DFT results

formula & symmetry & case & functional & remark & result \\
\hline
Ru(0001)/a-HfO₂/Ru(0001) & - & Hf atom (bonded to 7 O at 2.01 to 2.30 Å; 5.2 Å into the amorphous HfO2 from the electrode's outer plane) in a stack & LAK ΔSCF on r2SCAN geometries & atoms' shifts narrowly missed their lab check; one small model of the interface; the stack has a lower, rebuilt form; the shift's zero is unsure by a few tenths of an eV; the frozen core made Hf's shifts 21% too large in test molecules & hafnium 4f binding energy minus its average over the amorphous HfO₂ region 3 to 5.5 Å away from the metal -0.38 eV \\
a-HfO₂/a-SiO₂ stack & - & Hf atom (bonded to 6 O at 1.92 to 2.63 Å; 1.7 Å into the amorphous HfO2 from the interface) in a stack & HSE06 ΔSCF & atoms' shifts narrowly missed their lab check; one small model of the interface; the frozen core made Hf's shifts 21% too large in test molecules & EB − ⟨EB⟩ for Hf 4f (average taken inside the amorphous HfO₂) 0.18 eV \\
ordered Hf₀.₅Zr₀.₅O₂ & Pc, #7 & interstitial H atom, polar orthorhombic phase, Hf and Zr in alternate (001) planes, charge +1, atom: Hf with 7 O at 2.08 to 2.19 Å and 1 H at 2.46 Å, 2.5 Å from the defect & PBEsol ΔSCF on r2SCAN geometries & such values missed their lab check, which had only other elements; the frozen core may make Hf's shifts 10 to 20% too large & Hf 4f core-level shift relative to the perfect crystal 0.23 eV \\
(010)-oriented monoclinic HfO₂ between two (001)-oriented TiN electrodes with O added at an areal density of 7.5 nm⁻² & - & Hf atom (bonded to 7 O at 2.08 to 2.26 Å; 5.5 Å into the monoclinic HfO2(010) from the electrode's outer plane) in a stack & PBEsol ΔSCF on r2SCAN geometries & atoms' shifts narrowly missed their lab check; one small model of the interface; the shift's zero is unsure by a few tenths of an eV; the frozen core made Hf's shifts 21% too large in test molecules & EB − ⟨EB⟩ for Hf 4f (average taken in monoclinic HfO₂(010), 3–5.5 Å from the metal) 0.25 eV; Hf 4f core-level shift in the initial-state approximation, relative to the average for atoms 3 to 5.5 Å from the metal in monoclinic HfO₂(010) 0.19 eV; screening part of the Hf 4f CLS vs. the mean line in m-HfO₂(010) at 3–5.5 Å from the metal 0.06 eV \\
(100)-oriented orthorhombic Hf₀.₅Zr₀.₅O₂ on amorphous SiO₂ & - & Hf atom (bonded to 5 O at 1.94 to 2.32 Å and 1 Zr at 3.38 Å; 1.8 Å from the defect's centre; 1.5 Å into the orthorhombic Hf0.5Zr0.5O2 from the interface) at an O vacancy (charge -2; 1.8 Å into the orthorhombic Hf0.5Zr0.5O2 from the interface) in a stack & HSE06 ΔSCF & atoms' shifts narrowly missed their lab check; one small model of the interface; the alloy is an ordered stand-in; the frozen core made Hf's shifts 21% too large in test molecules & core-level Hf 4f binding-energy shift (relative to the mean line inside the orthorhombic Hf0.5Zr0.5O2 without the defect) -2.07 eV \\
amorphous HfO2 on amorphous InGaZnO4 & - & Hf atom (bonded to 7 O at 2.00 to 2.61 Å; 5.4 Å into the amorphous HfO2 from the interface) in a stack & r2SCAN ΔSCF on HSE06 geometries & atoms' shifts narrowly missed their lab check; one small model of the interface; the frozen core made Hf's shifts 21% too large in test molecules & EB − ⟨EB⟩ for Hf 4f (average taken inside the amorphous HfO₂) -0.02 eV \\
m-hafnium oxide & - & F-for-O substitution adjacent to an interstitial H atom, charge -2, on the O site with 4 Hf at 2.14 to 2.25 Å, atom: Hf with 1 H at 2.02 Å, 6 O at 2.06 to 2.33 Å and 1 F at 2.31 Å, 2.0 Å from the defect & PBEsol ΔSCF on r2SCAN geometries & such values missed their lab check, which had only other elements; the frozen core may make Hf's shifts 10 to 20% too large & Hf 4f core-level shift relative to the perfect crystal -1.25 eV \\
HfO₂-on-GaN heterostructure with (0001) substrate orientation & - & Hf atom (bonded to 8 O at 2.09 to 2.74 Å; 3.0 Å into the amorphous HfO2 from the interface at the N face (000-1) of GaN) in a stack & HSE06 ΔSCF & atoms' shifts narrowly missed their lab check; one small model of the interface; the frozen core made Hf's shifts 21% too large in test molecules & EB − ⟨EB⟩ for Hf 4f (average taken inside the amorphous HfO₂) 0.66 eV \\
a-HfO₂/a-Al₂O₃ stack & - & Hf atom (bonded to 6 O at 2.08 to 2.76 Å and 1 Al at 3.09 Å; 2.1 Å from the defect's centre; 0.4 Å into the amorphous HfO2 from the interface) at an O vacancy (charge -2; 0.5 Å into the amorphous Al2O3 from the interface) in a stack & PBEsol ΔSCF on HSE06 geometries & atoms' shifts narrowly missed their lab check; one small model of the interface; the frozen core made Hf's shifts 21% too large in test molecules & Hf 4f core-level shift with respect to the mean binding energy in the interior of a-HfO₂ without the defect -1.08 eV; ΔE_init(Hf 4f) relative to the mean binding energy inside defect-free a-HfO₂ -0.50 eV; core-hole relaxation contribution to the Hf 4f chemical shift vs. the defect-free a-HfO₂ interior average -0.58 eV \\
(100)-oriented orthorhombic Hf₀.₅Zr₀.₅O₂ on amorphous Al₂O₃ & - & Hf atom (bonded to 7 O at 2.07 to 2.29 Å; 1.0 Å into the orthorhombic Hf0.5Zr0.5O2 from the interface) in a stack & HSE06 ΔSCF & atoms' shifts narrowly missed their lab check; one small model of the interface; the alloy is an ordered stand-in; the frozen core made Hf's shifts 21% too large in test molecules & shift in hafnium 4f binding energy from the average for atoms inside the orthorhombic-phase Hf₀.₅Zr₀.₅O₂ 0.21 eV \\
single-layer MoS₂ with an amorphous HfO₂ overlayer & - & Hf atom (bonded to 7 O at 2.01 to 2.28 Å and 1 H at 2.27 Å; bonded to the added H; 5.7 Å into the amorphous HfO2 from the interface) at interstitial H (charge +1; 3.7 Å into the amorphous HfO2 from the interface) in a stack & r2SCAN ΔSCF on HSE06+D3(BJ) geometries & atoms' shifts narrowly missed their lab check; one small model of the interface; the frozen core made Hf's shifts 21% too large in test molecules & Hf 4f core-level shift with respect to the mean binding energy in the interior of a-HfO₂ without the defect 0.39 eV \\
α-Al2O3 & R-3c & Hf on Al's site next to interstitial H, charge 0, atom: Hf with 1 H at 1.73 Å and 6 O at 2.01 to 2.18 Å, part of the defect & PBEsol ΔSCF on r2SCAN geometries & such values missed their lab check, which had only other elements; the frozen core may make Hf's shifts 10 to 20% too large & Hf 4f XPS chemical shift vs. Hf on the Al site (q = +1) -1.51 eV \\
TiN(111)/o-Hf₀.₅Zr₀.₅O₂/TiN(111) capacitor with 5.6 excess O atoms/nm² & - & Hf atom (bonded to 6 O at 2.07 to 2.45 Å and 1 C at 2.12 Å; bonded to the added C; 2.8 Å into the orthorhombic Hf0.5Zr0.5O2 from the electrode's outer plane that the polarization points towards) at interstitial C (1.4 Å outside the electrode's outer plane that the polarization points towards) in a stack & LAK ΔSCF on r2SCAN geometries & atoms' shifts narrowly missed their lab check; one small model of the interface; the oxide has a head-to-head domain wall; includes a wider rearrangement of the stack; without the defect, a final state screened by an electron from the metal, up to 1 eV under the poorly screened one; a final state screened by an electron from the metal, up to 1 eV under the poorly screened one; the frozen core made Hf's shifts 21% too large in test molecules & Hf 4f core-level shift relative to the same atom in the defect-free structure -0.82 eV \\
In-terminated InP(001) capped with HfO₂ & - & Hf atom (bonded to 6 O at 2.01 to 2.25 Å; 1.8 Å into the amorphous HfO2 from the interface) in a stack & PBEsol ΔSCF on HSE06 geometries & atoms' shifts narrowly missed their lab check; one small model of the interface; the frozen core made Hf's shifts 21% too large in test molecules & EB − ⟨EB⟩ for Hf 4f (average taken inside the amorphous HfO₂) 0.01 eV; ΔEB(Hf 4f, initial state) relative to the amorphous HfO₂ interior mean 0.08 eV; final-state part of the Hf 4f CLS (vs. a-HfO₂ interior mean) -0.07 eV \\
single-layer WS₂ with an amorphous HfO₂ overlayer & - & Hf atom (bonded to 6 O at 1.93 to 2.26 Å; 6.6 Å into the amorphous HfO2 from the interface) in a stack & HSE06 ΔSCF on HSE06+D3(BJ) geometries & atoms' shifts narrowly missed their lab check; one small model of the interface; the frozen core made Hf's shifts 21% too large in test molecules & EB − ⟨EB⟩ for Hf 4f (average taken inside the amorphous HfO₂) 0.10 eV \\
monoclinic HfO2(010) between Pt(111) electrodes & - & Hf atom (bonded to 6 O at 1.99 to 2.28 Å; 3.2 Å into the monoclinic HfO2(010) from the electrode's outer plane) in a stack & LAK ΔSCF on r2SCAN geometries & atoms' shifts narrowly missed their lab check; one small model of the interface; the shift's zero is unsure by a few tenths of an eV; the frozen core made Hf's shifts 21% too large in test molecules & EB − ⟨EB⟩ for Hf 4f (average taken in monoclinic HfO₂(010), 3–5.5 Å from the metal) -0.84 eV \\